Calculated properties

Formula  Space group  Case  Functional  Remark  Result
LiYAlPN4  I-4  -  r2SCAN+U ΔSCF, scaled to measurement  -  lowest Ce³⁺ 4f–5d absorption energy 2.66 eV; emission energy Eem of the 5d → 4f transition of Ce³⁺ 2.48 eV
LaYI₂Cl₄  R32, no. 155  site: La1  r2SCAN+U ΔSCF, scaled to measurement  -  lowest Ce³⁺ 4f–5d absorption energy 3.19 eV; emission energy Eem of the 5d → 4f transition of Ce³⁺ 2.72 eV
BaCaSi₄O₁₀  P4/ncc, no. 130  -  r2SCAN+U ΔSCF, scaled to measurement  in a strongly distorted host  lowest Ce³⁺ 4f–5d absorption energy 3.56 eV